At the r2SCAN+rVV10 level, monoclinic La6Sb2PTe3 (C2/m) shows a main component V_zz of the EFG tensor at Sb of 1.71 ×10²¹ V/m², an asymmetry parameter η of the Sb EFG tensor of 0.27, a magnitude of the Sb quadrupole coupling constant of 22.4 MHz, a maximum antimony nuclear quadrupole resonance (NQR) frequency of 6.62 MHz, a main component V_zz of the EFG tensor at P of -0.71 ×10²¹ V/m² and an asymmetry parameter η of the P EFG tensor of 0.39. At the DFT-r2SCAN level, orthorhombic MnRhGe (Pnma) shows a plasma energy ħω_p of 3.08 eV, a Fermi velocity v_F (rms) of 4.60 ×10⁵ m/s, a ρλ of 25.9 ×10⁻¹⁶ Ω m², a smallest intraband plasma frequency of 3.06 eV, a maximum plasma frequency of 3.09 eV and a ρ × λ (best axis) of 25.0 ×10⁻¹⁶ Ω m². According to r2SCAN+rVV10, orthorhombic C2HN3PbS (Pbca) has an electron effective mass of 0.57 m0. At the r2SCAN+rVV10 level, AuGeTe4 (C2/m) shows a L* of 91, a CIELAB a* of 1, a color parameter b* of 6 and a C* value in CIELAB color space of 6. At the r2SCAN+rVV10 level, monoclinic FrGa3Cl8 (C2/m) shows a b-axis hole mass m_h,b of 2.6 m0 and a m_h* (∥ a) of 12 m0. At the DFT-r2SCAN level, orthorhombic Cu6Ga6Sn (Immm) shows a copper 3d density of states at the Fermi energy per eV per copper atom of 0.10, a gallium 4s density of states at the Fermi energy per eV per gallium atom of 0.093, a gallium 4p density of states at the Fermi energy per eV per gallium atom of 0.33, a tin 5s density of states at the Fermi energy per eV per tin atom of 0.091 and a tin 5p density of states at the Fermi energy per eV per tin atom of 0.16. At the r2SCAN+U+rVV10 level, orthorhombic Zn2CoBr6 (Ibam) shows a hole effective mass along the c axis of 4.5 m0, a b-axis hole mass m_h,b of 4.8 m0 and a m_h* (∥ a) of 13 m0. At the DFT-r2SCAN level, ScNi2Pt (P4/mmm) shows an average interband contribution to Im(ε) in the 800–2500 nm range of 23. At the DFT-r2SCAN level, BaCuGaGe2 (I-4m2) shows a real dielectric function ε_1(633 nm) of 8.2 and a dielectric loss factor ε″ at 633 nm wavelength of 23. At the DFT-r2SCAN level, cubic FrEuF3 (Pm-3m) shows an absorption cross section per unit volume of a small sphere in water from 400 to 700 nm of 6.3 μm²/μm³ and an absorption cross section per unit volume of a small sphere in water from 700 to 1350 nm of 0.50 μm²/μm³. At the r2SCAN+rVV10 level, triclinic C18H16CuNa2O16 (P-1) shows an average on-site plus induced spin moment μ_s per Cu of 1 Bohr magnetons. At the DFT-HSE06 level, orthorhombic La3MoO7 (Pmn2_1) shows a largest sphere-integrated Mo moment magnitude of 0.52 Bohr magnetons.